Calculations on HfZr5Al3N3 (Cm) with r2SCAN meta-GGA yield a mean Al-site bond distance (CN = 13) of 3.148 angstrom.